compound	symmetry	system	functional	remark	result
LaSi2TaO8	I-4	neutral Ta-on-Si antisite (site 2 of 2), 24-atom cell, from the pure elements	vdW-DF-C09	doubtful: it includes the strain energy of another functional's geometry	formation energy 1.16 eV
monoclinic Zn2MgCd3Se5Te	Cm	-	r²SCAN	-	formation energy per atom -0.85 eV/atom
V8Ir	I4/mmm	(110) surface, 6.3 Å film	HSE	-	electronic density of states near the Fermi level (within about 0.2 eV) 0.737 states/eV per atom
tetragonal manganese aluminum boride Mn2AlB2	P4/mbm	Fe on the Mn site, 1/12 substitution	PBEsol+DMFT	-	largest screened d-shell local moment in the paramagnetic phase 0.888 Bohr magnetons; instantaneous d-shell moment (maximum over sites) 1.880 Bohr magnetons
monoclinic Mg-Hf-Au compound Mg5HfAu6	C2/m	(1 0 0) face, 20.9 Å thick film	LDA	-	calculated energy band gap 0.00 eV
layered perovskite RuSr2O4	-	P on the O site (next to 1 Ru), 1/20 substitution	LDA	doubtful: it includes the strain energy of another functional's geometry	substitutional energy 6.20 eV
orthorhombic ordered Ga2S2Te0.25Se0.75	Pmm2	-	PET-OMat-S (machine-learned potential)	-	formation energy per atom -0.63 eV/atom
tetragonal Ho-Au compound HoAu2	I4/mmm	-	HISS	-	calculated energy band gap 0.00 eV
Ta2Pt	I4/mmm	(110) surface, 9.9 Å film	TM	-	electronic density of states near the Fermi level (within about 0.2 eV) 1.074 states/eV per atom
PuSb2	Cmce	(110) surface, 6.5 Å film	PBEsol+SOC	-	electron work function 3.91 eV
MnAl6Si2	P-62m	-	SevenNet-0 (machine-learned potential)	-	formation energy per atom -0.09 eV/atom
scandium indium sulfide ScInS3	-	Y on the Sc site in a sheet, 1/4 substitution	r²SCAN	-	lattice parameter a 3.899 Å; b 6.542 Å; thickness d from the bottommost to the topmost atom 7.530 Å; average bond length at the dopant site (6 nearest neighbors) 2.727 Å; change in the in-plane area per atom 1.887 %
Cu7Zn2	P-62m	(10-10) surface, 6.0 Å film	GAM	doubtful: it includes the strain energy of another functional's geometry	surface energy γ 1.17 J/m^2
tetragonal Ca-Y-Ru compound CaY2Ru	P4/mmm	(1 1 0) face, 7.2 Å thick film	r²SCAN+rVV10	-	electronic density of states near the Fermi level (within about 0.2 eV) 1.061 states/eV per atom
ZrTiB4	P6/mmm	(11-20) surface, 4.6 Å film	HSE12s	-	electron work function 4.25 eV
orthorhombic lanthanum copper oxide La2Cu2O5	Pbam	As on the Cu site, 1/8 substitution	GGA-PBEsol	-	electronic density of states near the Fermi level (within about 0.4 eV) 0.204 states/eV per atom
monoclinic ordered Sc0.125Ga0.5Al0.375N	Cm	-	DD-r²SCANH+SOC	-	calculated largest energy gap near the Fermi level 4.552 eV; calculated energy gap between occupied and unoccupied states 4.552 eV
cubic molybdenum manganese arsenide MoMnAs	F-43m	(1 1 0) face, 9.9 Å thick film	GGA-PBEsol	-	net magnetic moment μ 0.17 μB/atom
monoclinic tantalum molybdenum sulfide TaMo2S6	Cm	sheet, 1L nanosheet	r²SCAN+D3(BJ)	-	nearest-neighbor distance averaged over all atoms 2.412 Å; thickness d from the bottommost to the topmost atom 3.111 Å; lattice parameter a 3.242 Å; b 16.84 Å
FeNaCs2Cl6 double perovskite	-	(1 1 0) face, 7.3 Å thick film	GGA-PBEsol	-	net magnetic moment μ 0.50 μB/atom
trigonal Si5C	P-3m1	B on the C site, 1/6 substitution	revTPSS	-	electronic density of states near the Fermi level (within about 0.4 eV) 0.099 states/eV per atom
Ge7C	Pmm2	Al substituting for Ge (site 1 of 5), 1 in 56	r²SCAN	-	electronic density of states near the Fermi level (within about 0.4 eV) 0.075 states/eV per atom
Ti2Nb	I4/mmm	(001) surface, 8.7 Å film	GGA-PBEsol	-	electron work function 3.42 eV
tetragonal ZrCs2Br5I	I4mm	-	GGA-PBEsol	-	calculated largest energy gap near the Fermi level 2.201 eV; calculated energy gap between occupied and unoccupied states 2.201 eV